Calculated properties

| crystal | system | functional | remark | E_a (relative to the adsorbed state) [eV] | transition state energy with respect to the isolated reactants [eV] | reverse reaction barrier [eV] | energetic span δE, max(E_j − E_i) with state j after state i [eV] |
|---|---|---|---|---|---|---|---|
| clean Ge(111)-2×2 with adatoms | reaction GeH3C4H9(g) → GeH2C4H9* + H* (dissociative adsorption; GeH2C4H9 goes to the Ge adatom and H to the Ge rest atom) at an adatom and the nearest rest atom (bare Ge and bare Ge), 1.66 nm² cell | rev-vdW-DF2//r²SCAN+rVV10 | r2SCAN+rVV10 missed its lab check on barriers | 0.96 | 0.50 | 1.44 | 0.96 |